Calculations on the (0001) surface of Nb7Ni6 (R-3m) with DFT (r2SCAN) yield an adsorption energy of whole H2O in r2SCAN of -0.94 eV.

Calculations on Hg16Cd16O31S (Cm) with r²SCANh yield a magnetic moment of 0.00 μB/atom.